DFT results

When TlAlSb2 (I-42d) (temperature: 300) is calculated with Boltzmann equation in PET-MAD, on a structure that the potential relaxed and DFT didn't, the coherence (tunnelling) conductivity normalised to total κ_L at 300 K (BTE, MLIP force constants) is 2.00 %, the MLIP-BTE ratio of four-phonon to total scattering for heat-conducting modes at T = 300 K is 19.0 %, the phonon mean free path at which the normalized cumulative κ_L reaches 0.5 (BTE with an MLFF, T = 300 K) is 190.8 nm, the BTE-calculated a-axis lattice thermal conductivity κ_L at T = 300 K using a machine learning potential (MLP) is 4.54 W/(m K), the phononic thermal conductivity κ_ph parallel to the crystallographic b axis at 300 K from the BTE with a machine learning potential (MLP) is 4.54 W/(m K) and the c-axis κ_lat at 300 K from Boltzmann transport with a machine-learned force field is 3.88 W/(m K).

When MgNb2O4 (Pnnm) (temperature: 300) is calculated with Boltzmann equation in PET-MAD, on a structure that the potential relaxed and DFT didn't, the coherence (tunnelling) conductivity normalised to total κ_L at 300 K (BTE, MLIP force constants) is 0.66 %, the MLIP-BTE ratio of four-phonon to total scattering for heat-conducting modes at T = 300 K is 2.9 %, the phonon mean free path at which the normalized cumulative κ_L reaches 0.5 (BTE with an MLFF, T = 300 K) is 41.3 nm, the BTE-calculated a-axis lattice thermal conductivity κ_L at T = 300 K using a machine learning potential (MLP) is 31.85 W/(m K), the phononic thermal conductivity κ_ph parallel to the crystallographic b axis at 300 K from the BTE with a machine learning potential (MLP) is 9.00 W/(m K) and the c-axis κ_lat at 300 K from Boltzmann transport with a machine-learned force field is 41.90 W/(m K).

When TiGe2O6 (P42/mnm) (temperature: 300) is calculated with Boltzmann equation in PET-MAD, on a structure that the potential relaxed and DFT didn't, the coherence (tunnelling) conductivity normalised to total κ_L at 300 K (BTE, MLIP force constants) is 3.75 %, the MLIP-BTE ratio of four-phonon to total scattering for heat-conducting modes at T = 300 K is 3.7 %, the phonon mean free path at which the normalized cumulative κ_L reaches 0.5 (BTE with an MLFF, T = 300 K) is 51.4 nm, the BTE-calculated a-axis lattice thermal conductivity κ_L at T = 300 K using a machine learning potential (MLP) is 17.81 W/(m K), the phononic thermal conductivity κ_ph parallel to the crystallographic b axis at 300 K from the BTE with a machine learning potential (MLP) is 17.81 W/(m K) and the c-axis κ_lat at 300 K from Boltzmann transport with a machine-learned force field is 23.98 W/(m K).

We ran Boltzmann equation in PET-MAD, on a structure that the potential relaxed and DFT didn't on Zn2PdAs2O8 (P-1) (temperature: 300) and found that its coherence (tunnelling) conductivity normalised to total κ_L at 300 K (BTE, MLIP force constants) is 4.24 %, its MLIP-BTE ratio of four-phonon to total scattering for heat-conducting modes at T = 300 K is 8.0 %, its phonon mean free path at which the normalized cumulative κ_L reaches 0.5 (BTE with an MLFF, T = 300 K) is 36.6 nm, its BTE-calculated a-axis lattice thermal conductivity κ_L at T = 300 K using a machine learning potential (MLP) is 8.20 W/(m K), its phononic thermal conductivity κ_ph parallel to the crystallographic b axis at 300 K from the BTE with a machine learning potential (MLP) is 5.54 W/(m K) and its c-axis κ_lat at 300 K from Boltzmann transport with a machine-learned force field is 4.17 W/(m K).